Simulation summary

Within r2SCAN, a neutral Al vacancy in Hf3AlC2 MAX phase (space group P63/mmc) (36-atom cell) is found to have an average outward relaxation of the first-neighbor shell around the defect of -0.001 Å and a largest displacement magnitude among host-lattice atoms of 0.052 Å.
Zr substituting for Nb (next to 12 Cr, 3 Nb and 1 W) in Nb3WCr8 (space group P3m1) (1 in 9) was studied in HSE06, where its energy of substitution equals 0.16 eV.
Within WC, cubic V3W(110) surface (space group Fm-3m) (film thickness 10.6 Å) is found to have an electronic density of states near the Fermi level (within about 0.2 eV) of 1.302 states/eV per atom.
Hf substituting for Ti in cubic titanium disulphide (space group Fd-3m) (substituted fraction x = 1/16) was studied in PBEsol, where its energy of substitution equals -0.59 eV.
Si substituting for vanadium in Cr3Si-type V3Ge (substituted fraction x = 1/24) was studied in r2SCAN-L (remark: doubtful: it includes the strain energy of another functional's geometry), where its energy of substitution equals 0.22 eV.
Within BEEF-vdW, monoclinic LiPoO2Br(010) surface (space group P21/m) (film thickness 6.1 Å) is found to have an EA of 3.53 eV.
Within r2SCAN, the (100) surface of PtNiSi (space group P4/nmm) (12.4 Å film) is found to have an electron work function of 4.94 eV.
monoclinic AgMnO2 (space group C2/m) was studied in r2SCAN+rVV10 (remark: not the ground state), where its largest on-site spin moment equals 3.465 μB.
The (001) surface of LaNiGe2 (space group Pnma) (15.7 Å film) was studied in r2SCAN+rVV10, where its electronic density of states near the Fermi level (within about 0.2 eV) equals 0.504 states/eV per atom.
monoclinic ordered Al0.2In0.8P0.4Sb0.6 (space group Cm) was studied in r2SCAN, where its formation energy per atom equals -0.28 eV/atom.
Within PBEsol, orthorhombic Na3Sr2CaSb2Bi(010) surface (space group Amm2) (film thickness 13.9 Å) is found to have a mean nearest-neighbour (NN) spacing of 3.131 Å, a distance between the top and bottom atomic planes of the slab of 12.46 Å and a smallest interatomic separation of 2.976 Å.
Within PBEsol, the (001) surface of Ba2VO4 (space group I4/mmm) (19.9 Å film) is found to have an electron work function of 1.18 eV.
hexagonal Cd2ZnS3 (space group P63mc) was studied in PBEsol, where its theoretical E_gap equals 1.20 eV.
tetragonal ordered Mg0.5Hg0.5SiP2 (space group I-4) was studied in r2SCAN0, where its volume per atom equals 20.6 A^3/atom.
Pt substituting for Co in Co2HfSi2 (space group I4/mmm) (1 in 10) was studied in HSE06, where its electronic density of states near the Fermi level (within about 0.4 eV) equals 0.290 states/eV per atom.
Within r2SCAN+SOC, Cd substituting for Mg (site 2 of 2) in trigonal Mg3Sc9O2 (space group P-3m1) (substituted fraction x = 1/6) (remark: doubtful: it includes the strain energy of another functional's geometry) is found to have an energy of substitution of -0.81 eV.
A neutral Te vacancy (site 2 of 2) in Hf3PtS4Te4 (space group P2/m) (24-atom cell, from the pure elements) was studied in OFR2 (remark: doubtful: it includes the strain energy of another functional's geometry), where its formation enthalpy equals 2.59 eV.
The (110) surface of ScAu (space group Pm-3m) (9.5 Å film) was studied in r2SCAN, where its electron work function equals 3.73 eV.
monoclinic ordered Mg0.75Zn0.25O(010) surface (space group Cm) (film thickness 4.9 Å) was studied in HSE06, where its ionization potential (IP) equals 6.42 eV.
The (100) surface of CeCu2Si2 (space group I4/mmm) (4.0 Å film) was studied in HISS (remark: doubtful: it includes the strain energy of another functional's geometry), where its surface energy σ equals 1.79 J/m².
orthorhombic MgRuGa(100) surface (space group Amm2) (film thickness 10.5 Å) was studied in HISS, where its electronic density of states near the Fermi level (within about 0.2 eV) equals 0.297 states/eV per atom.
Within BEEF-vdW, rhombohedral perovskite LaCuO3 is found to have an electronic density of states near the Fermi level (within about 0.4 eV) of 0.269 states/eV per atom.
tetragonal hafnium monosulfide (space group I41md) was studied in PET-OMat-S (machine-learned potential), where its volume per atom equals 17.2 A^3/atom.
Cr substituting for Mn in cubic WMn2 (space group Fd-3m) (substituted fraction x = 1/16) was studied in OFR2, where its electronic density of states near the Fermi level (within about 0.4 eV) equals 1.278 states/eV per atom.
tetragonal Pt3Ni5(110) surface (space group P4/mmm) (film thickness 3.8 Å) was studied in HSE06 (remark: doubtful), where its electronic density of states near the Fermi level (within about 0.2 eV) equals 0.334 states/eV per atom.
Within HSE06, orthorhombic Ti6RuCu5 (space group Cmm2) is found to have a theoretical E_gap of 0.00 eV.
Within vdW-DF3-opt2, tetragonal MgY2S3 (space group I4/mmm) (remark: doubtful: it includes the strain energy of another functional's geometry) is found to have a formation energy per atom of -1.99 eV/atom.
triclinic ordered Sn0.25Ge0.75O (space group P1) was studied in r2SCAN+rVV10, where its D_calc equals 5.095 g/cm3, its mean nearest-neighbour (NN) spacing equals 1.940 Å, its a equals 4.809 Å, its b-axis lattice constant equals 5.110 Å, its c-axis lattice parameter equals 5.323 Å and its mean bond length at the Ge site for 3-fold coordination equals 1.927 Å.
Within HSE06, Fr3Cu3Sb2 (space group R-3m) is found to have a C44 of 6.87 GPa, a Poisson's ratio (Voigt–Reuss–Hill average) of 0.363, a longitudinal wave velocity of the polycrystalline aggregate of 1.923 km/s, a polycrystalline shear wave velocity of 0.893 km/s and a Debye temperature derived from elastic moduli of 89.43 K.
Within r2SCAN, monoclinic Pd8Al2Sb(110) surface (space group C2/m) (film thickness 11.6 Å) is found to have an electronic density of states near the Fermi level (within about 0.2 eV) of 0.378 states/eV per atom.
monoclinic WSe3O12 (space group C2) was studied in PBEsol, where its volume per atom equals 9.8 A^3/atom.
W substituting for Ta in tetragonal TaCo3 (space group I4/mmm) (substituted fraction x = 1/8) was studied in MACE-MPA-0 (machine-learned potential), where its energy of substitution equals 0.49 eV.